Calculated properties

| Crystal | System | Method | Remark | Bader charge of the reacting Al atom at the transition state [e] | Bader charge of the reacting N atom at the transition state [e] | Bader charge of the reacting As atom at the transition state [e] | Bader charge of the reacting H atom at the transition state [e] |
|---|---|---|---|---|---|---|---|
| pristine (10-10) facet of AlN | reaction AsH3(g) → AsH2* + H* (dissociative adsorption; AsH2 goes to the Al atom and H to the N atom) at two top atoms that face each other across a trough (bare Al and bare N), 1.23 nm² surface cell | r2SCAN+rVV10 | charges from the smooth valence density | 2.35 | -2.25 | 0.29 | 0.04 |